First-principles data

CaHfF6 in Fm-3m by r2SCAN => minimum optical phonon frequency ω_min at the Γ point (imaginary modes negative) 18.08 cm⁻¹
Hf₄AlC₂Se in P6̄m2, hexagonal by r2SCAN => electron-phonon resistivity at 300 K 17 μΩ cm